Computed values

crystal	symmetry	case	functional	volume [Å³/atom]
AlInN$_3$Sc	C2/m	-	DFT-LDA	11
In5Sb4Bi	R3m	+2.4% biaxial strain in the (0001) plane	PET-OMat-S+D3(BJ) (machine-learned potential)	37
Ba$_2$CaO$_6$Te	I4/m	-	PET-OMAD-S (machine-learned potential)	15
O$_4$RuV	Cmmm	-	DFT (PBEsol)	10
SiPb	F-43m	-	SCAN	29
Co$_2$MoTa	Cmmm	-	DFT (PBE)	14
ordered CdS$_{0.5}$Se$_{0.5}$	P$\bar{4}$m2	biaxial ε$_∥$ = +1.5%, (110) plane	DFT-LDA	26
Hf$_3$N$_8$Si$_3$	Imm2	-	MACE-MPA-0 (machine-learned potential)	12